First-principles data

At the PBEsol on HSE06 geometries level, a vacancy of In next to interstitial H in InGaZnO4 in P2/m (Ga and Zn ordered in rows, charge -1, spin 1/2, on the In site with 6 O at a mean 2.19 Å, about Cs symmetry, nucleus: Ga with 5 O at 1.87 to 2.17 Å, 3.7 Å from the atom with the most spin, mean of 2 alike) shows a ⁶⁹Ga nuclear quadrupole coupling eQV_zz/h of 8.31 MHz and a Voronoi atomic spin population ρ of -0.001 electrons.
According to transition-state theory on rev-vdW-DF2//r2SCAN+rVV10, tris(acetylacetonato)ruthenium adsorbed on a full inhibitor layer of (dimethylamino)trimethylsilane (bound by SiMe3(NMe2) + H* → SiC3H9* + C2H7N; 2.8 per nm²) on amorphous SiO₂ with 4.1 OH/nm² (supercell area 1.45 nm², p_gas = 10 Pa) (remark: not checked against measurements; crowded by its periodic images; one patch of a glass that a learned potential made; the slab has a lower form; with estimated vibrations) has a log10 θ_mol,eq (fractional, non-reactive) at 250 °C of -8.7.